| Crystal | Space group | Case | Theory | Remark | Result | observed |
|---|---|---|---|---|---|---|
| rhombohedral SnGeC3 | R3m | - | DFT-LDA | - | average DOS within approximately ±0.2 eV of the Fermi level 0.096 states/eV per atom | - |
| Au | Fm-3m | at 8 GPa | GGA-PBEsol | - | average DOS within approximately ±0.2 eV of the Fermi level 0.277 states/eV per atom; average Fermi velocity 13.54 10⁵ m/s; directionally averaged bare plasma frequency 9.115 eV; product of resistivity and electron mean free path, averaged over directions 8.145 10⁻¹⁶ Ω m² | Au (Fm-3m) at ambient pressure: plasma energy 9.03 eV |
| rhombohedral ordered InSb0.8As0.2 | R3m | -1.5% axial strain in the [0001] direction | GGA-PBEsol | - | average DOS within approximately ±0.2 eV of the Fermi level 0.037 states/eV per atom; strain energy 1.651 meV atom⁻¹; σ (uniaxial, tension positive) -1.044 GPa | - |
| trigonal WNbSSe3 | P3m1 | - | DFT-LDA | - | average DOS within approximately ±0.2 eV of the Fermi level 0.489 states/eV per atom | - |
| TiNbCuAl5 | P4/mmm | - | WC | - | average DOS within approximately ±0.2 eV of the Fermi level 0.733 states/eV per atom | - |
| monoclinic Cr2CuS4 | C2/m | - | GGA-PBE | not the ground state | average DOS within approximately ±0.2 eV of the Fermi level 0.483 states/eV per atom; spin polarization ratio near the Fermi energy -26.76 %; maximum spin magnetic moment on a single atom 1.298 Bohr magnetons; relative total energy (Fd-3m phase taken as zero) 133.2 meV atom⁻¹ | - |
| trigonal B2NSb | P-3m1 | - | LDA (VWN) | - | average DOS within approximately ±0.2 eV of the Fermi level 0.285 states/eV per atom; average Fermi velocity 9.787 10⁵ m/s | - |
| hexagonal SiC | P63/mmc | - | r²SCAN | - | average DOS within approximately ±0.2 eV of the Fermi level 0.076 states/eV per atom; energy difference ΔE with respect to the wurtzite phase 856.7 meV atom⁻¹ | - |
| cubic AgMg2Li | Fm-3m | -0.75% axial strain in the [111] direction | GGA-PBE | - | average DOS within approximately ±0.2 eV of the Fermi level 0.342 states/eV per atom; average Fermi velocity 10.37 10⁵ m/s; strain energy 0.396 meV atom⁻¹; σ (uniaxial, tension positive) -0.732 GPa | - |
| trigonal Sn2SSe2Te | P3m1 | - | r²SCAN | - | average DOS within approximately ±0.2 eV of the Fermi level 0.421 states/eV per atom | - |
| rhombohedral SrGeSe3 | R32 | - | r²SCAN | doubtful | average DOS within approximately ±0.2 eV of the Fermi level 0.131 states/eV per atom | - |
| Ni3Ag3Al2 | Pmm2 | -2% biaxial strain in the (001) plane | DFT-LDA | - | average DOS within approximately ±0.2 eV of the Fermi level 0.484 states/eV per atom; strain energy 7.376 meV atom⁻¹; mean in-plane stress (negative in compression) -4.589 GPa | - |